[DFT-r2SCAN] CuCoNiGe2 (Pm), 4 + 4 superlattice: cell volume per atom = 12.7 Å³ per atom
[SevenNet-l3i5 (machine-learned potential)] ordered Mg₀.₂₅Cd₀.₂₅Zn₀.₅O (P4̄m2, no. 115), (2+2) SL: cell volume per atom = 13.4 Å³ per atom